{"compound": "(114)-oriented BiZnBaAs surface", "space_group": "I4/mmm", "method": "r²SCAN+rVV10", "work function [eV]": 3.22}
{"compound": "(013)-oriented FeNbP surface", "space_group": "Pnma", "system": "non-spin-polarized", "method": "r²SCAN", "work function [eV]": 4.20}
{"compound": "YNiAg", "space_group": "Cmcm", "system": "(001) surface, no spin", "method": "r²SCAN", "work function [eV]": 3.89}
{"compound": "MnAu", "space_group": "P4/mmm", "system": "(211) surface", "method": "r²SCAN", "work function [eV]": 4.18}
{"compound": "(001)-oriented In4La surface", "space_group": "Imma", "method": "r²SCAN", "work function [eV]": 4.00}
{"compound": "(20-1)-oriented Pd7Mn3 surface", "space_group": "C2/m", "method": "r²SCAN", "work function [eV]": 4.58}
{"compound": "Zr3Ru4In", "space_group": "R-3m", "system": "(10-10) surface", "method": "r²SCAN", "work function [eV]": 3.75}
{"compound": "Hg", "space_group": "R-3m", "system": "(10-14) surface", "method": "r²SCAN", "work function [eV]": 4.44, "observed": "Hg (solid, R-3m): work function 4.49 eV"}
{"compound": "(0001)-oriented hexagonal Nb5Si3 surface", "method": "GGA-PBEsol", "work function [eV]": 3.72}
{"compound": "Ti3Ni4Zn", "space_group": "R-3m", "system": "(01-15) surface, no spin", "method": "r²SCAN", "work function [eV]": 3.76}
{"compound": "(100)-oriented Pt6Si5 surface", "space_group": "P21/m", "method": "r²SCAN", "work function [eV]": 4.60}
{"compound": "Ta3Al", "space_group": "Cmcm", "system": "(001) surface", "method": "r²SCAN+rVV10", "work function [eV]": 4.98}
{"compound": "(201)-oriented GaZr4P surface", "space_group": "P4/mcc", "method": "r²SCAN+rVV10", "work function [eV]": 3.58}
{"compound": "LaNi2Rh3", "space_group": "P6/mmm", "system": "(21-31) surface, no spin", "method": "r²SCAN", "work function [eV]": 4.09}
{"compound": "Hf2ZrAs", "space_group": "Cmcm", "system": "(170) surface", "method": "r²SCAN", "work function [eV]": 3.89}
{"compound": "(130)-oriented Ti3CSb surface", "space_group": "Cmcm", "method": "r²SCAN", "work function [eV]": 4.05}